Computed values

Q: What does r²SCAN+rVV10//rev-vdW-DF2 give for the dissociation of adsorbed CH3CH2C(O)CHCHCCH into adsorbed CH3CHC(O)CHCHCCH and H on Mo(110) (remark: not checked against measurements)?
A: The energy change of the surface reaction, each species adsorbed on its own is -0.47 eV.

Task: estimate the rev-vdW-DF2 result for dissociation of adsorbed O2 into 2 adsorbed O atoms on Ni(111) (remark: this method missed its lab check; it probably has a faster way to split).
Answer: forward barrier Ea,fwd, referenced to the adsorbed reactant 0.04 eV and ETS relative to the gas-phase reactant -1.63 eV

Task: estimate the r²SCAN with HSE06 band edges result for Gd on the Al site (GdAl) in InAl7N8 (space group Cm) (ordered-alloy cell, site 2a, N coordination number 4, mean distance to these N atoms 1.91 Å, with elemental reference states as the atomic chemical potentials) (remark: not converged with the cell's size; the guest's 4f shell is frozen; not checked against measurements).
Answer: formation energy for EF in the middle of the band gap 1.29 eV and most stable charge state with the Fermi level at midgap 0.00 e

Q: What does harmonic transition-state theory on r²SCAN+rVV10//rev-vdW-DF2 give for the CoSi2(111) surface reaction SiH3N(CH3)2* → SiH2N(CH3)2* + H* (Si-terminated slab, 16.1 at./nm² of preadsorbed Si) (supercell area of 1.12 nm²) (remark: the same calculation in rev-vdW-DF2 missed its lab check on clean surfaces' barriers; may be too fast, as any rise to the separated fragments isn't counted)?
A: The log10 of the forward rate coefficient in s⁻¹ at 200 °C is 8.8, the log10 of the forward rate coefficient in s⁻¹ at 300 °C is 9.4, the log10 of the forward rate coefficient in s⁻¹ at 400 °C is 9.8 and the log10 of the reaction probability per gas-surface collision at 300 °C is -1.0.

Task: estimate the r²SCAN result for interstitial Co (Co(i)) diffusion in 4H-SiC (space group P6_3mc) (path: the lowest for long-range travel within one plane, charge +1) (remark: the supercell may bias an open shell's anisotropy; it may have changed its form; not checked against measurements).
Answer: migration barrier Em (ε_biaxial = -2%, (001) plane) 1.940 eV

Q: What does LAK on r²SCAN geometries give for an In atom (bonded to 4 O; to 5 O without the defect; 2.25 Å from the defect) at an O vacancy (charge 0; the missing O was bonded to 3 In; nearest metals In at 1.4 Å, In at 2.1 Å, In at 2.2 Å, In at 3.2 Å and In at 3.6 Å) in non-crystalline In–Ga–Zn oxide with [In]:[Ga]:[Zn] = 10:1:1 (remark: such values missed their lab check, which had only other elements; a learned potential made the glass)?
A: The indium-115 quadrupolar coupling C_Q is -276 MHz.

Q: What does HSE06 give for the H–vacancy complex (H(i)–Vac(La)) in hexagonal La2O3 (space group P-3m1) (minimum-energy configuration at every charge state) (remark: not checked against measurements)?
A: The ΔV_rel (q = -2, EF = EV) is 7.5 Å^3, the relaxation volume at charge -2, Fermi level at the bottom of the conduction band is 5.8 Å^3, the dΔE_f/dε for (001) in-plane biaxial strain (positive in tension), q = -2, εF = 0 at the VBM is -88 meV/%, the rate of change of the formation energy with uniaxial-stress tensile strain along [100], q = -2, Fermi energy at the valence band edge, lowest value over orientations is -22 meV/% and the upper limit over orientations of the formation energy vs. tensile strain slope, uniaxial stress along [100], charge -2, Fermi energy at the valence band edge is -1 meV/%.

Q: What does transition-state theory on rev-vdW-DF2//r²SCAN+rVV10 give for the reaction [C6H6N]* + Mo(PhEt)2 → [C6H6N]Mo(PhEt)* + PhEt (Mo(PhEt)2 = bis(ethylbenzene)molybdenum) at a full inhibitor layer of aniline (bound by aniline + OH* → C6H6N* + H2O; 4.5 per nm²), less one molecule per cell, on a-Al2O3 slab with 7.2 surface OH per nm² (1.11 nm² surface unit cell, gas-phase pressure of 10 Pa) (remark: not checked against measurements; from a constrained structure, not a true saddle; one patch of a glass that a learned potential made; the constraint may raise the top; the slab has a lower form; with estimated vibrations)?
A: The Arrhenius activation energy of the reaction from the adsorbed state at 250 °C is 3.86 eV, the common logarithm of the forward reaction rate coefficient (per second, from the adsorbed state) at 250 °C is -24.9 and the log10 of the reactive sticking coefficient at 250 °C is -37.0.

Q: What does HSE06-D3(BJ) on r²SCAN+rVV10 geometries give for one Ne atom on free-standing graphene with a divacancy (remark: r2SCAN+rVV10 missed its lab check on the few such cases measured)?
A: The Ead at the equilibrium physisorption distance (negative means bound) is -0.031 eV.

Q: What does transition-state theory on r²SCAN+rVV10 give for (ethylcyclopentadienyl)(pyrrolyl)ruthenium adsorbed on a full inhibitor layer of acetylacetone (enol) (bound by Hacac + NH2* → C5H7O2* + NH3; 3.4 per nm²) on a-Si3N4 with an areal density of 4.3 per nm² for NH2 and 4.3 per nm² for NH (surface cell area 1.16 nm²) (remark: not checked against measurements; one patch of a glass that a learned potential made; the slab has a lower form; with estimated vibrations)?
A: The kB T² d ln k_des/dT for molecular desorption at 250 °C is 0.62 eV, the log10 A (s⁻¹), molecular desorption, 250 °C is 18.0, the 150 °C rate constant for desorption as the intact molecule, as log10(k/s⁻¹) is 10.5, the 250 °C rate constant for desorption as the intact molecule, as log10(k/s⁻¹) is 12.0 and the 350 °C rate constant for desorption as the intact molecule, as log10(k/s⁻¹) is 12.9.

Q: What does r²SCAN + transition-state theory with r²SCAN vibrations give for a Ti vacancy defect (VTi) in TiSi2 (space group Fddd) (lattice parameters ordered a < b < c) (remark: this method missed its lab check on diffusion in compounds)?
A: The log10 of the defect diffusion coefficient along the b axis in cm²/s at 300 °C is -33.9.

Q: What does optB88-vdW//rev-vdW-DF2 give for atomic chlorine adsorbed on NiSi(111) exposing both Ni and Si atoms (remark: the same calculation in rev-vdW-DF2 missed its lab check)?
A: The adsorbate binding energy (negative = attractive) is -3.82 eV and the ΔE_form (ref. HCl(g) and H2(g)) is -1.62 eV.

Q: What does rev-vdW-DF2//r²SCAN+rVV10 give for Si(nPr)Cl3 adsorbed on Si(100)-(2×1), with one Cl on each dimer atom (molecularly adsorbed at 0.85 per nm²) (remark: not checked against measurements)?
A: The electronic adsorption energy ΔE_ads, exothermic negative is -0.37 eV.

Q: What does r²SCAN+rVV10 give for clean Si0.5Ge0.5(100)-p(2×2) with buckled dimers and adsorbed SiH4 (molecularly adsorbed at 0.82 per nm²) (remark: one random arrangement of the alloy)?
A: The minimum H-Si distance between adsorbate H and surface Si is 1.81 angstrom and the largest change in Si-H bond length on adsorption is 0.081 angstrom.

Q: What does r²SCAN give for an O atom (bonded to 2 In and 1 Ga; 2.59 Å from the defect) at an O vacancy (charge +2; the missing O was bonded to 1 In and 2 Ga; nearest metals In at 2.1 Å, Ga at 2.6 Å, Ga at 2.6 Å, In at 3.3 Å and Zn at 3.4 Å) in a-InGaZnO4 at a low density of 5.53 g/cm³ (remark: such values missed their lab check; a learned potential made the glass)?
A: The oxygen-17 quadrupolar coupling C_Q is -3.26 MHz and the ηQ is 0.85.

Q: What does B3LYP-D4/C-PCM give for Si-O scission by HF (aqueous, HSQ cluster model SiH2(OH)-OSiH3) (with 3 extra explicit water molecules and 1 M etchant, via an associative route) (remark: this method missed its lab check)?
A: The rise in G at 25 °C evaluated between the same two points as the ωB97M-V barrier is 55.0 kJ/mol.

Q: What does RPBE-D3//r²SCAN+rVV10 give for CO2 on am-SiO2 with a surface Si-CH3 concentration of 4.1×10¹⁴ cm⁻² (coverage 0.69 per nm², reacted: C2H3O2 (with CH3 from the surface, on Si)) (remark: not checked against measurements; one small patch, and a learned potential made the glass; other products may be lower)?
A: The reaction energy for chemisorption from the gas, with reaction at the surface (negative = exothermic) is -0.42 eV.

Q: What does optB88-vdW//rev-vdW-DF2 give for the reaction cyclo[CH2CH2CH2CH2CH2CH2]* → cyclo[CH2CH2CH2CH2CH2CH]* + H* on Si-terminated TiSi(210) (axes b < c < a) (remark: the same calculation in rev-vdW-DF2 missed its lab check)?
A: The forward barrier Ea,fwd, referenced to the adsorbed reactant is 1.21 eV and the ETS relative to the gas-phase reactant is 0.52 eV.

Task: estimate the ωB97M-V/C-PCM//B3LYP-D4 result for aqueous-phase Si–H bond breaking induced by OH⁻ in the Si(GeH3)(OH)2–H cluster representing SiGe (with 3 extra explicit water molecules and 1 M etchant, via an associative route) (remark: this method missed its lab check; the change with temperature is unreliable).
Answer: log₁₀(k_TST/s⁻¹) per bond (80 °C, [etchant] = 1 M) 6.6

Task: estimate the HSE06+rVV10 on r²SCAN+rVV10 geometries result for one W atom on free-standing pristine monolayer 1T-HfSe2 (remark: not checked against measurements).
Answer: Eb for penetration through the sheet, from the landing site 1.74 eV

Task: estimate the r²SCAN on HSE06 geometries result for a Si vacancy defect (VSi) in hafnon (HfSiO4) (charge +1, spin 3/2, about Cs symmetry, nucleus: O with 2 Hf at 2.06 to 2.12 Å and 1 O at 2.19 Å, with the most spin) (remark: this charge is never the stable one; a lower, rearranged state exists; the state is in doubt; the ground state is unsure; in a test radical the isotropic part was over 25% off the all-electron value).
Answer: Fermi contact hyperfine coupling a_iso of ¹⁷O -35.1 MHz and anisotropic ¹⁷O hyperfine coupling constant b (A∥ = a + 2b) -42.0 MHz

Task: estimate the r²SCAN result for the inclusion of four hexagonally stacked layers on (111) in BAs (space group F-43m) (both faces together, repeated every 53 Å) (remark: not checked against measurements; a shift away from the gap comes only from the repetition).
Answer: calculated band gap reduction 0.067 eV, valence band maximum relative to that of the perfect crystal 0.102 eV and E_CBM − E_CBM(perfect crystal) 0.035 eV

Task: estimate the r²SCAN result for a Zn atom (bonded to 4 O at 1.89 to 2.13 Å) (the higher in coupling of 2 such) in amorphous Ga-Zn-O with Ga:Zn = 1:5 (melt-quench model no. 1, without defects) (remark: such values missed their lab check; a learned potential made the glass).
Answer: nuclear quadrupole coupling constant C_Q of ⁶⁷Zn 34.4 MHz and ηQ 0.10

Q: What does PBEsol give for the band of the C-C stretch of CH bonded to two C (the 2nd highest in wavenumber of 3 such; one mode per cell) at the reacting site after the step OH* + aniline → NHPh* + H2O on hydroxylated (-111) surface of monoclinic HfO2 with 2.3 terminal OH/nm² and 2.3 bridging OH/nm² (1.3 nm² surface cell) (remark: the product may have lower forms)?
A: The average interatomic distance in the bonds that stretch is 1.400 angstrom.

Task: estimate the r²SCAN result for a Si dangling bond (backed by two Si and one O) with added F near the interface of HfO2/nitrided SiO2 on Si(001) (in the silicon layer, 0.4 Å away from interface 4 with SiO2, bottom (001) face) (remark: one site in one model; the site was built around H, so may be tight; a lower structure may be missing; not checked against measurements).
Answer: energy released on trapping interstitial fluorine from 6.5 Å inside the silicon (positive if bound, Fermi energy at the silicon valence band top) 3.04 eV, fluorine binding energy relative to its interstitial position 6.5 Å into the silicon (Fermi energy at the centre of the Si band gap, positive if favourable) 3.42 eV and binding energy relative to interstitial F at a depth of 6.5 Å in the Si (positive if bound) with the Fermi level at the Si conduction band minimum 3.53 eV

Task: estimate the HISS result for a vacant N site near the interface of Si3N4 on both polar faces of GaN (Si3N4/GaN interface #2 (N-polar, (000-1)), 4.0 Å on the amorphous Si3N4 side, bonded to 3 Si) (remark: one site in one model; a metastable level in HSE06; the defect moves or rebonds away from this site; the same calculation in HSE06 missed its lab check).
Answer: (0/-1) charge transition level above the VBM of GaN 2.91 eV

Q: What does r²SCAN-D4//PBE0-D3(BJ) give for the gas-phase reaction SiMe3(iPr) → SiHMe3 + propene (remark: not checked against measurements)?
A: The reaction enthalpy at 298 K is 114.9 kJ/mol.

Task: estimate the HSE06 on r²SCAN geometries result for an O atom (bonded to 2 In and 1 Ga at 1.84 to 2.15 Å) (the lower in coupling of 2 such) in non-crystalline In–Ga–Zn oxide with [In]:[Ga]:[Zn] = 3:1:1 (melt-quench model no. 2, without defects) (remark: such values missed their lab check; a learned potential made the glass).
Answer: oxygen-17 quadrupolar coupling C_Q -3.66 MHz

Task: estimate the r²SCAN-D4//ωB97X-D3(BJ) result for the process e⁻ + ZnCl(OSiH3) → ZnCl⁻ + SiH3O (DEA, gas phase) (remark: not checked against measurements).
Answer: thermochemical reaction threshold ΔE(0 K) 2.13 eV

Task: estimate the ωB97M-V/SMD//B3LYP-D4 result for the wet-etch step in which HF and H3O⁺ in water jointly break the Si-N bond of the SiCN cluster model Si(NH2)3-NHCH3 (reactants plus 3 explicit H2O, preformed etchant complex conc. 1 M, associative mechanism) (remark: this method missed its lab check; probably overstates the barrier, as another protonated group would leave first; ωB97M-V's Si-N barriers are far below those from measured etch rates).
Answer: Δ‡G at 25 °C (greatest increase from the reactants or any preceding local minimum) 40.3 kJ/mol and base-10 logarithm of the per-bond Eyring rate in s⁻¹ at 25 °C and a pre-associated etchant concentration of 1 mol L⁻¹ 5.7

Q: What does HSE06-D3//r²SCAN+rVV10 give for AlMe2Cl adsorbed on bare rutile SnO2(110) (molecularly adsorbed at 0.78 per nm²) (remark: not checked against measurements; depends on the slab's thickness; counts from the monomer, though the vapour can be largely dimers; at best metastable, as a reacted form is lower in r2SCAN+rVV10)?
A: The electronic adsorption energy ΔE_ads, exothermic negative is -3.06 eV.

Q: What does r²SCAN give for wurtzite ZnO with Mg on 66.7% of the cation sites ((0001) film at +1% biaxial strain, one quasi-random Mg32Zn16O48 cell, uniform polarization reversal through the layered hexagonal structure) (remark: the same calculation in r2SCAN+rVV10 missed its lab check; real films switch at far lower fields)?
A: The intrinsic Ec from the steepest slope of the path (forward) is 13.9 MV/cm and the ideal coercive field from the steepest point of the switching energy profile, backward is 14.0 MV/cm.